Computed values

compound & space group & case & theory & remark & surface energy [J/m2] & experiment \\
\hline
ordered Cd$_{0.5}$Hg$_{0.5}$Te & R3m, No. 160 & (11$\bar{2}$0) surface, film 4.7 angstroms in thickness & PET-MAD-S 1.6+D3(BJ) (machine-learned potential) & - & 0.30 & - \\
Co3 Fe1 & Pm$\bar{3}$m, No. 221 & (111) surface, film 6.0 angstroms in thickness & EAM (force field) & - & 1.81 & - \\
ordered ZnS$_{0.5}$Se$_{0.5}$ & P3m1, No. 156 & (11$\bar{2}$0) surface, film 7.8 angstroms in thickness & DFT (PBEsol) & - & 0.39 & - \\
ScNbInC & P63mc & (10-10) surface, 5.6 Å film & DFT (PBE) & - & 1.88 & - \\
PdNi & R-3m & (11-20) surface, 5.3 Å film & DFT (PBEsol) & - & 2.10 & - \\
hcp Al & P63/mmc & (10-10) surface, 4.9 Å film & DFT (PBEsol) & - & 0.89 & Al (Fm-3m): mean surface energy = 1.08 J/m² (at the melting point) \\
Re1 S1 Te1 & F$\bar{4}$3m, No. 216 & (001) surface, film 10.0 angstroms in thickness & r2SCAN meta-GGA & - & 0.58 & - \\
marcasite-type ruthenium diantimonide & Pnnm, No. 58 & (010) surface, film 16.7 angstroms in thickness & DFT (PBE) & doubtful: it includes the strain energy of another functional's geometry & 1.16 & - \\